Computed values

Ta2O5 [Pmmn]
functional: LDA
remark: doubtful
calculated E_g: 1.98 eV
experiment: Ta2O5 (phase not stated): band gap 4.0 eV

ordered Mg0.5Zn0.5O [R-3m], (0001) in-plane biaxial strain of -2.4%, no out-of-plane cell relaxation
functional: rSCAN
calculated E_g: 3.40 eV
experiment: Mg0.5Zn0.5O (alloy): band gap 4.5 eV (film)